Simulation summary

[PBEsol] Pb₃Hf₂ZrO₉ [P3m1]: Debye temperature from elastic constants = 347.5 K
[PBEsol] CsNaCdTe₂ [I4̄m2]: Debye temperature from elastic constants = 145.9 K
[PBEsol] Ag₂YInI₆ [R3]: Debye temperature from elastic constants = 106.5 K
[MACE-MPA-0 (machine-learned potential)] SnPb₄Si₃ [Amm2]: Debye temperature from elastic constants = 114.2 K
[HSE06] Sr₆AgN [C2/m]: Debye temperature from elastic constants = 158.5 K
[PBEsol] AuCu₂In [P4/mmm]: Debye temperature from elastic constants = 239.4 K
[PBEsol] CdMg₄S₂Te₃ [Cm]: Debye temperature from elastic constants = 210.3 K
[PBEsol] Ag₂CuTaTe₄ [P4̄2m]: Debye temperature from elastic constants = 155.3 K
[MACE-MPA-0 (machine-learned potential)] Cu₂ZnSnS₂Te₂ [Fmm2]: Debye temperature from elastic constants = 211.3 K
[PBEsol] In₅AlN₃As₃ [P3m1]: Debye temperature from elastic constants = 282.7 K
[PBEsol] Zr₃Mo₃C₄ [C2]: Debye temperature from elastic constants = 553.9 K
[PET-OMat-S+D3(BJ) (machine-learned potential)] ZnThN₂ [Pmmn]: Debye temperature from elastic constants = 301.9 K
[PBEsol] Mg₂BeO₃ [Cc]: Debye temperature from elastic constants = 697.0 K
[PBEsol] Mo₈NbW [P1̄]: Debye temperature from elastic constants = 443.7 K
[PBEsol] BaMg₂SbBi [P3m1]: Debye temperature from elastic constants = 221.3 K
[PBEsol] Rb4BeP2 [R-3m]: Debye temperature from elastic constants = 169.8 K
[SevenNet-0+D3(BJ) (machine-learned potential)] BeMn₃Se₄ [Cm] (remark: doubtful): Debye temperature from elastic constants = 219.6 K
[PBEsol] CsHgBiBr₃Cl₃ [P1] (remark: doubtful: it relaxed to a cell whose proportions differ from the given one's by over 8%): Debye temperature from elastic constants = 87.56 K, m_h* (harmonic average over directions) = 4.498 m_e
[PET-OMAD-S (machine-learned potential)] In₄NP₂As [Amm2]: Debye temperature from elastic constants = 268.9 K
[PBEsol] TaNb₃Ni₂ [Fmm2]: Debye temperature from elastic constants = 351.0 K
[PBEsol] TiNb₂TaC₄ [Pmmm]: Debye temperature from elastic constants = 742.0 K
[HISS] Sr₂AuAg [P4/mmm]: Debye temperature from elastic constants = 162.9 K
[PBEsol] PbSc₂GeO₆ [R3]: Debye temperature from elastic constants = 446.7 K
[PET-OMAD-S (machine-learned potential)] nickel monoboride [I4₁/amd]: Debye temperature from elastic constants = 648.3 K